Y<sub>4</sub>CuSn<sub>8</sub> [Pmm2], Hf-for-Y substitution (HfY) (site 3 of 4), 1 of 8 replaced
functional: DFT-r2SCAN
substitution energy: 1.4 eV

CaHfGeO<sub>5</sub> [C2/c], F-for-O substitution (FO) (site 1 of 3), 1 of 20 replaced
functional: DFT-r2SCAN
substitution energy: 1.2 eV

MgCd<sub>2</sub>Hg<sub>2</sub>Te<sub>5</sub> [Cm], Zn-for-Hg substitution (ZnHg) (site 1 of 2), 1 of 6 replaced
functional: DFT-PBEsol
substitution energy: -0.5 eV

CoPtPdCu [P4mm], Ni-for-Co substitution (NiCo), 1 of 8 replaced
functional: r²SCAN+rVV10
remark: doubtful: it includes the strain energy of another functional's geometry
substitution energy: 0.0 eV

Ru<sub>2</sub>PtCuAl<sub>2</sub> [P4/mmm], Pd-for-Pt substitution (PdPt), 1 of 4 replaced
functional: DFT-HSE06
substitution energy: 0.2 eV

rutile RuO<sub>2</sub>, Se-for-O substitution (SeO), 1 of 16 replaced
functional: DFT-HSE06
remark: doubtful: it includes the strain energy of another functional's geometry
substitution energy: 4.1 eV

A15 W<sub>3</sub>Si [Pm-3n], Al-for-Si substitution (AlSi), 1 of 8 replaced
functional: r²SCAN+D3(BJ)
substitution energy: -0.1 eV

Hf5Ti2C7 [P-1], P substituting for C (site 2 of 4), 1 in 14
functional: DFT-r2SCAN
substitution energy: 0.9 eV